Calculated properties

Calculations on a cubic TiS2(001) slab (12.0-Å-thick slab) with DFT (PBE) yield an average nearest-neighbor distance of 2.370 Å, a slab thickness between the outermost nuclei of 10.23 Å and a minimum nearest-neighbour distance of 2.298 Å.
Calculations on the (11-20) surface of CoAgSi4 (space group R-3m) (5.7 Å film) with SevenNet-0 (machine-learned potential) yield a surface formation energy of 0.80 J m⁻².
Calculations on SrTaO3 (space group R-3m) with MACE-MPA-0 (machine-learned potential) yield a volume of 13.4 Å3/atom.
Calculations on In2Ga2PAs3 (space group R3m) with r2SCAN meta-GGA yield a lattice constant a of 4.129 Å and a unit-cell parameter c of 40.55 Å.
With WC, we obtain for a Ti2CN(11-20) slab (space group R-3m) (4.5-Å-thick slab) a D(E) averaged from about 0.2 eV below to about 0.2 eV above EF of 0.419 states/eV per atom.
With revPBE+D3(BJ), we obtain for a (11-20) surface slab of In2PSb (~9 Å thick ({110} of the parent cubic lattice)) a CBM depth below vacuum of 3.81 eV.
Calculations on a (110) surface slab of BPC2 (t_film ≈ 11 Å, surface ∥ parent {112}_tet) with PBEsol+D3 yield a CBM depth below vacuum of 4.69 eV.
Calculations on Pb4SnSe5 (space group I4/mmm) with SevenNet-l3i5 (machine-learned potential) yield a bulk modulus K of 46 GPa.